{"compound": "crystalline HfMoN2/amorphous HfO2 interface, with 2 interfacial O atoms per nm²", "method": "r²SCAN", "remark": "a learned potential made the glass", "work function of the parted electrode [eV]": 5.221, "unrelaxed work of separation [J/m²]": 4.193}
{"compound": "RbGeI3 (100)/Sb2S3 (100) junction", "method": "r2SCAN+rVV10", "work of separation [J/m²]": 0.24, "shortest distance across [Å]": 2.56, "interface dipole [eV]": 0.66}
{"compound": "R-3m RbPrSe2(10-14) on Fd-3m Si(110)", "method": "r2SCAN+rVV10 with HSE06 band edges", "remark": "4f levels left out", "valence offset (film less substrate) [eV]": -1.01, "conduction offset (film less substrate) [eV]": 0.39}
{"compound": "Ru(0001) on Pb-ended PbTiO3(100) (tetragonal perovskite structure)", "method": "r2SCAN+rVV10", "spacing [Å]": 2.26}
{"compound": "interface between Hf and BeTe (001)", "method": "r2SCAN with HSE06 band edges", "remark": "this method failed a lab check: a barrier's change between two contacts on one III–V crystal; this method failed a lab check: a barrier's change between two nitrides or other such compounds on Si or Ge", "electron barrier [eV]": 1.02, "hole barrier [eV]": 1.39}
{"compound": "CoSi2(111)/Si(111) interface (type A) with interstitial O", "system": "1.95×10¹⁴ atoms/cm²", "method": "HSE", "remark": "a lone dopant may differ; an idealized interface; the same calculation in r2SCAN failed its lab check", "shift of the electron barrier (doped less clean) [eV]": -0.09}
{"compound": "interface between YRh5 and 3C-SiC (001)", "method": "r²SCAN", "interface energy [J/m²]": 0.46}
{"compound": "P63/mmc C(0001) on Cmc21 Y3GaO6(110)", "method": "r2SCAN+rVV10 with HSE06 band edges", "remark": "this method failed a lab check: a barrier's change between two metals on one substrate", "electron barrier [eV]": 3.89, "hole barrier [eV]": 1.54}
{"compound": "amorphous Hf0.6Pr0.4O1.31N0.33 on monolayer MoSe2", "method": "dielectric-dependent PBE0", "remark": "a learned potential made the glass; this method failed its lab check; 4f levels left out", "computed insulator gap [eV]": 4.391}
{"compound": "Mg3BN3 (10-10)/MoO3 (100) heterojunction", "method": "r2SCAN+rVV10 with HSE06 band edges", "valence offset (film less substrate) [eV]": 2.35, "conduction offset (film less substrate) [eV]": 1.73}
{"compound": "β-Al1.25In0.5Ga0.25O3/β-Ga2O3 on β-Al0.5In0.25Ga1.25O3(010)", "method": "a dielectric-dependent hybrid+SOC", "remark": "this method failed a lab check: barrier for holes", "hole barrier from the first layer into the second [eV]": -0.134}
{"compound": "Nb5N6 (0001)/K2Se (111) junction", "method": "r2SCAN+rVV10", "shortest distance across [Å]": 2.60, "interface dipole [eV]": 2.82}
{"compound": "Ni3Sn4 (001)/LaSe (100) junction", "method": "r2SCAN+rVV10", "work of separation [J/m²]": 1.55, "shortest distance across [Å]": 2.48, "contact potential [eV]": 2.08}
{"compound": "crystalline MoScN2 on amorphous HfO2 with 7 O/nm² between them", "method": "r²SCAN", "remark": "a learned potential made the glass; this method failed its lab check", "effective work function [eV]": 4.118}
{"compound": "Zr (0001) on Ca-terminated CaZrO3 (010)", "method": "r2SCAN+rVV10", "spacing [Å]": 2.42}
{"compound": "AlInN2 (100) [wurtzite (11-20)]/Ca4P2O (110) junction", "method": "r2SCAN+rVV10", "work of separation [J/m²]": 1.44, "shortest distance across [Å]": 2.30, "interface dipole [eV]": 2.12}